Simulation summary

| Crystal | Space group | Functional | Formation energy from the elements [eV atom⁻¹] |
|---|---|---|---|
| TlNbO3 | Fd-3m | DFT (r2SCAN) | -2.32 |